When an atomic I adsorbate on the (100)-oriented surface of copper (space group Fm-3m) (unreconstructed, with the step along [011], on the vicinal (9 -1 1) surface with terraces 11.4 Å wide, one I per 7.6 Å of step, with I in the terrace's middle, bonded to 4 Cu of the terrace) is calculated with GGA-PBEsol (remark: converged only to about 0.04 eV), the work function change relative to the clean surface is -0.18 eV.